Simulation summary

| formula | case | functional | remark | result |
|---|---|---|---|---|
| a-InGaZnO4 cooled at a rate of 3 × 10¹² K/s | Ga atom (neighbours O at 1.82, 1.85 and 1.85 Å; H at 1.66 Å; nearest metal Zn at 3.02 Å; 1.66 Å from the defect) at an O vacancy holding two H (charge +2; as one H on metal and a hydroxyl; the missing O was bonded to 1 In, 1 Ga and 1 Zn; nearest metals In at 2.0 Å, Ga at 2.0 Å, Zn at 2.5 Å, Zn at 2.9 Å and Ga at 2.9 Å) | DFT-r2SCAN | such values missed their lab check; a learned potential made the glass; the sign means little, as η is near 1 | C_Q(⁷¹Ga) 7.5 MHz; electric-field-gradient (EFG) asymmetry η 0.98 |
| amorphous Ga2O3 | Ga atom (bonded to 4 O at 1.82 to 1.94 Å), defect-free, quenched sample 1 | DFT-r2SCAN | such values missed their lab check; a learned potential made the glass | C_Q(⁷¹Ga) 16.2 MHz; electric-field-gradient (EFG) asymmetry η 0.18 |
| amorphous indium-gallium oxide (1:1 In:Ga) | Ga atom (bonded to 4 O at 1.83 to 1.91 Å), quenched structure 2, no defects | DFT-r2SCAN | such values missed their lab check; a learned potential made the glass | C_Q(⁷¹Ga) -19.8 MHz; electric-field-gradient (EFG) asymmetry η 0.48 |
| amorphous In-Ga-Zn oxide (In:Ga:Zn = 1:4:1) | Ga atom (bonded to 4 O at 1.82 to 1.94 Å), defect-free, quenched sample 2 | LAK on r²SCAN geometries | such values missed their lab check; a learned potential made the glass | C_Q(⁷¹Ga) 24.1 MHz |
| amorphous indium gallium zinc oxide with an atomic ratio of In:Ga:Zn = 1:3:2 | Ga atom (bonded to 5 O; 3.91 Å from the defect) at an O vacancy holding two H (charge 0; as two H on metals; the missing O was bonded to 2 Ga and 1 Zn; nearest metals Ga at 1.7 Å, Zn at 2.0 Å, Ga at 2.0 Å, Ga at 3.1 Å and In at 3.4 Å) | DFT-r2SCAN | such values missed their lab check; a learned potential made the glass | C_Q(⁷¹Ga) 9.0 MHz; electric-field-gradient (EFG) asymmetry η 0.88 |
| amorphous indium gallium zinc oxide with an atomic ratio of In:Ga:Zn = 2:1:1 | Ga atom (bonded to 4 O; 3.81 Å from the defect) at interstitial H (charge -1; as a hydroxyl; nearest metals Ga at 2.4 Å, In at 2.7 Å, In at 2.7 Å, In at 2.8 Å and In at 2.8 Å) | LAK on r²SCAN geometries | such values missed their lab check; a learned potential made the glass; metals trap two of the electrons, and in HSE06 such forms are almost never as stable as charge +1 | C_Q(⁷¹Ga) -21.0 MHz |
| amorphous indium gallium zinc oxide with an atomic ratio of In:Ga:Zn = 4:2:3 | Ga atom (bonded to 4 O at 1.81 to 1.89 Å), quenched structure 4, no defects | DFT-r2SCAN | such values missed their lab check; a learned potential made the glass | C_Q(⁷¹Ga) -18.8 MHz; electric-field-gradient (EFG) asymmetry η 0.71 |
| amorphous In-Ga-Zn oxide (In:Ga:Zn = 2:3:1) | Ga atom (with a share of the trapped electrons; neighbours O at 1.88, 1.89, 1.96 and 2.02 Å; nearest metal In at 2.63 Å; 1.99 Å from the defect) at an O vacancy (charge 0; the missing O was bonded to 1 In and 2 Ga; nearest metals In at 1.4 Å, Ga at 2.0 Å, Ga at 2.5 Å, Zn at 3.5 Å and Ga at 3.5 Å) | DFT-r2SCAN | such values missed their lab check; a learned potential made the glass; the sign means little, as η is near 1 | C_Q(⁷¹Ga) 10.8 MHz; electric-field-gradient (EFG) asymmetry η 0.96 |
| amorphous In-Ga-Zn oxide (In:Ga:Zn = 1:2:1) | Ga atom (bonded to 5 O; 3.85 Å from the defect) at interstitial H (charge -1; as H on metal; nearest metals Ga at 1.7 Å, Zn at 1.7 Å, Ga at 2.5 Å, Zn at 2.7 Å and Ga at 3.0 Å) | DFT-r2SCAN | such values missed their lab check; a learned potential made the glass; usually not the lowest form at this charge; includes a lasting rearrangement of the glass | C_Q(⁷¹Ga) -10.4 MHz; electric-field-gradient (EFG) asymmetry η 0.56 |
| amorphous indium-gallium oxide (1:2 In:Ga) | Ga atom (bonded to 4 O; to 5 O without the defect; 3.63 Å from the defect) at interstitial H (charge +1; as a hydroxyl; nearest metals Ga at 2.5 Å, Ga at 2.6 Å, In at 2.7 Å, Ga at 2.7 Å and In at 2.9 Å) | HSE06 on r²SCAN geometries | such values missed their lab check; a learned potential made the glass; includes a lasting rearrangement of the glass | C_Q(⁷¹Ga) -10.2 MHz |
| amorphous In-Ga oxide (In:Ga = 1:5) | Ga atom (with a share of the trapped electrons; neighbours O at 1.84, 1.87 and 1.93 Å; nearest metal Ga at 2.43 Å; 4.58 Å from the defect) at an O vacancy holding one H (charge -1; as H on metal; the missing O was bonded to 3 Ga; nearest metals Ga at 1.9 Å, Ga at 2.0 Å, Ga at 2.6 Å, Ga at 3.2 Å and Ga at 3.4 Å) | LAK on r²SCAN geometries | such values missed their lab check; a learned potential made the glass; metals trap two of the electrons, and in HSE06 such forms are almost never as stable as charge +1 | C_Q(⁷¹Ga) 21.6 MHz; electric-field-gradient (EFG) asymmetry η 0.66 |
| amorphous indium gallium zinc oxide with an atomic ratio of In:Ga:Zn = 2:1:2 | Ga atom (bonded to 4 O; 2.29 Å from the defect) at interstitial H (charge +1; as a hydroxyl; nearest metals Ga at 2.3 Å, Ga at 2.5 Å, Zn at 2.7 Å, Ga at 3.3 Å and In at 3.3 Å) | HSE06 on r²SCAN geometries | such values missed their lab check; a learned potential made the glass; includes a lasting rearrangement of the glass | C_Q(⁷¹Ga) 21.2 MHz |
| amorphous gallium-zinc oxide (2:1 Ga:Zn) | Ga atom (bonded to 4 O at 1.82 to 1.93 Å), quenched structure 1, no defects | HSE06 on r²SCAN geometries | such values missed their lab check; a learned potential made the glass; the sign means little, as η is near 1 | C_Q(⁷¹Ga) 23.3 MHz |